At the r²SCAN+rVV10 level, CsRbSnTeS₂ [C2/m] shows an effective mass mn* for electrons 19° away from the c axis of 0.51 m0, an electron m* (∥ b) of 0.76 m0 and a me* at 19° from the (100) plane normal of 1.9 m0.
According to r²SCAN, Ca₂MgNpO₆ [P2₁/c] has a me* at 15° from the (100) plane normal of 11 m0, an effective mass mn* for electrons 15° away from the c axis of 19 m0 and an electron m* (∥ b) of 20 m0.
At the r²SCAN level, AgSbOSe [P4/nmm] shows an electron effective mass in the ab plane of 0.18 m0 and a me* along c of 0.28 m0.
According to r²SCAN, Na₈PbO₆ [R-3] has an electron effective mass in the ab plane of 0.40 m0 and a me* along c of 0.38 m0.
According to r²SCAN+rVV10, CsCaSb [P4/nmm] has an electron effective mass in the ab plane of 0.42 m0 and a me* along c of 0.92 m0.
At the r²SCAN+rVV10 level, C38H30Cl2O2P2Ru [P-1] shows an effective mass of electrons at an angle of 2° to the crystallographic a axis of 4.1 m0 and an electron effective mass at 18° from [111] of 42 m0.
According to r²SCAN, Mg₈B₅N₁₀I [Imma] has an electron m* (∥ b) of 0.38 m0, a me* along c of 0.39 m0 and an electron effective mass along [100] of 0.47 m0.
According to r²SCAN, Tl₂Ni₃PtS₆ [P-3m1] has an electron effective mass in the ab plane of 0.50 m0 and a me* along c of 1.2 m0.
At the r²SCAN+rVV10 level, Ba₂OSe [Cmc2₁] shows an electron effective mass along [100] of 0.39 m0, an electron m* (∥ b) of 0.50 m0 and a me* along c of 0.61 m0.
According to r²SCAN, Ra₂Mg(BO₃)₂ [R-3m] has an electron effective mass in the ab plane of 0.49 m0 and a me* along c of 0.27 m0.
According to r²SCAN, RbKHfO₃ [C2/c] has an electron m* (∥ b) of 0.45 m0, an electron effective mass at 4° from [101] of 0.48 m0 and an electron effective mass at 9° from [10−1] of 0.50 m0.
At the r²SCAN level, LiCuPtO₄ [Imma] shows an electron effective mass along [100] of 3.4 m0, an electron m* (∥ b) of 18 m0 and a me* along c of 27 m0.
At the r²SCAN level, barium selenite [Pnma] shows a me* along c of 1.7 m0, an electron m* (∥ b) of 2.7 m0 and an electron effective mass along [100] of 12 m0.
According to r²SCAN, Ba₃Cr₂S₆ [R-3c] has an electron effective mass in the ab plane of 3.6 m0 and a me* along c of 1.1 m0.
At the r²SCAN+rVV10 level, Li₂LaPuSe₄ [P2/m] shows an electron m* (∥ b) of 7.2 m0 and an electron effective mass at 11° from [10−1] of 17 m0.
According to r²SCAN, Na₂CeBiS₄ [P2/m] has an electron m* (∥ b) of 0.24 m0, an effective mass of electrons at an angle of 2° to the crystallographic a axis of 0.64 m0 and an electron effective mass me* at 2° from the (001) normal of 2.7 m0.
According to r²SCAN, Ba2YNbO6 [C2/m] has an electron m* (∥ b) of 0.68 m0, a me* along c of 0.70 m0 and an effective mass of electrons normal to the (100) plane of 1.3 m0.
At the r²SCAN+U level, Ba2InMoO6 [I4/mmm] shows an electron effective mass in the ab plane of 3.3 m0 and a me* along c of 2.0 m0.
According to r²SCAN, BeCdGe2P4 [I-4] has an electron effective mass in the ab plane of 0.28 m0 and a me* along c of 0.39 m0.
According to r²SCAN+rVV10, Rb₂NiVS₄ [Fddd] has an electron effective mass along [100] of 3.8 m0 and an electron m* (∥ b) of 12 m0.
At the r²SCAN+rVV10 level, ordered Rb₀.₅K₀.₅S [P-62m] shows an electron effective mass in the ab plane of 1.4 m0 and a me* along c of 0.24 m0.
At the r²SCAN+rVV10 level, C₆H₆CdN₁₀O₂S [P-1] shows an effective mass mn* for electrons 10° away from the c axis of 3.3 m0, an electron effective mass at 25° from [1−10] of 14 m0 and an electron effective mass at 19° from [110] of 26 m0.
At the r²SCAN+rVV10 level, C₁₆H₂₀N₁₀O₈Zn [P-1] shows an electron effective mass along [100] of 16 m0.
At the r²SCAN+rVV10 level, LiErIn₂Cl₆ [P2₁/c] shows an effective mass of electrons at an angle of 7° to the crystallographic a axis of 0.57 m0, an electron m* (∥ b) of 0.65 m0 and an electron effective mass me* at 7° from the (001) normal of 0.89 m0.
According to r²SCAN, SmGdO2Se [P3m1] has an electron effective mass in the ab plane of 0.72 m0 and a me* along c of 0.93 m0.
According to r²SCAN, Y₂SeF₄ [R-3m] has an electron effective mass in the ab plane of 0.58 m0 and a me* along c of 0.52 m0.
According to r²SCAN+rVV10, CsK2AlAs2 [Ibam] has an electron effective mass along [100] of 0.22 m0, a me* along c of 0.24 m0 and an electron m* (∥ b) of 0.24 m0.
According to r²SCAN+rVV10, Sc₃AlTe₆ [Cmc2₁] has an electron effective mass along [100] of 0.46 m0, an electron m* (∥ b) of 1.2 m0 and a me* along c of 1.5 m0.
At the r²SCAN level, Rb3Au2I [I4/mmm] shows an electron effective mass in the ab plane of 0.41 m0 and a me* along c of 2.4 m0.
According to r²SCAN+U+rVV10, K₂Cu₂MnCl₆ [C2/m] has an electron m* (∥ b) of 0.39 m0, an effective mass mn* for electrons 7° away from the c axis of 0.58 m0 and a me* at 7° from the (100) plane normal of 0.64 m0.
At the r²SCAN level, zircon-type ytterbium arsenate shows a me* along c of 49 m0.
At the r²SCAN+rVV10 level, C₁₆H₁₈OS [P-1] shows an effective mass of electrons at an angle of 16° to the crystallographic a axis of 1.1 m0, an electron effective mass at 5° from [1−11] of 2.9 m0 and an effective electron mass along a direction 26° from [010] of 34 m0.